With HSE06 on r2SCAN geometries, we obtain for a Zn atom (bonded to 3 O; to 4 O without the defect; 2.41 Å from the defect) at an O vacancy holding one H (charge +1; as H on metal; the missing O was bonded to 4 Zn; nearest metals Zn at 1.9 Å, Zn at 1.9 Å, Zn at 2.4 Å, Zn at 3.1 Å and Zn at 3.2 Å) in amorphous In-Zn oxide (In:Zn = 1:2) (remark: such values missed their lab check; a learned potential made the glass) a ⁶⁷Zn C_Q of 52.4 MHz.

With LAK on r2SCAN geometries, we obtain for a Zn atom (bonded to 4 O; 2.67 Å from the defect) at interstitial H (charge -1; as H on metal; nearest metals Ga at 1.7 Å, Zn at 1.7 Å, Zn at 2.7 Å, Ga at 3.3 Å and Ga at 3.3 Å) in amorphous InGaZnO4 (remark: such values missed their lab check; a learned potential made the glass; usually not the lowest form at this charge; includes a lasting rearrangement of the glass) a ⁶⁷Zn C_Q of -20.1 MHz.

Calculations on a Zn atom (bonded to 4 O; 3.77 Å from the defect) at interstitial H (charge -1; as H on metal; nearest metals In at 1.8 Å, Ga at 1.9 Å, Zn at 2.5 Å, Zn at 3.2 Å and In at 3.3 Å) in amorphous In-Ga-Zn-O (In:Ga:Zn = 2:1:3) with HSE06 on r2SCAN geometries (remark: such values missed their lab check; a learned potential made the glass; usually not the lowest form at this charge; includes a lasting rearrangement of the glass) yield a ⁶⁷Zn C_Q of 14.0 MHz.

With LAK on r2SCAN geometries, we obtain for a Zn atom (with a share of the trapped electrons; neighbours O at 2.03, 2.16 and 2.42 Å; nearest metal Zn at 2.44 Å; 2.08 Å from the defect) at an O vacancy holding one H (charge -1; as H on metal; the missing O was bonded to 1 Ga and 3 Zn; nearest metals Ga at 1.8 Å, Zn at 2.1 Å, Zn at 2.2 Å, Zn at 2.8 Å and Zn at 3.2 Å) in amorphous Ga-Zn oxide (Ga:Zn = 1:2) (remark: such values missed their lab check; a learned potential made the glass; metals trap two of the electrons, and in HSE06 such forms are almost never as stable as charge +1; the sign means little, as η is near 1) a ⁶⁷Zn C_Q of 34.7 MHz and an EFG asymmetry parameter η of 0.99.